formula  symmetry  theory  calculated band gap [eV]
cubic Hf2MnIr  Fm-3m, No. 225  r²SCAN  0.00
monoclinic Al2Ge2O7  C2/c, No. 15  DD-r²SCANH with spin-orbit coupling  7.67